Computed values

r2SCAN predicts that Ba2ZnO3 (Immm, #71) has a mass density of 6.11 g/cm³, an energy above the lowest-energy combination of other phases of 123 meV atom⁻¹ and an E_coh of 4.68 eV/atom.
r2SCAN predicts that Ca5Pt3 (I4/mcm) has a mass density of 6.46 g/cm³, an energy above the lowest-energy combination of other phases of 7 meV atom⁻¹, an E_coh of 4.30 eV/atom and a DOS at the Fermi level of 0.40 per eV per atom.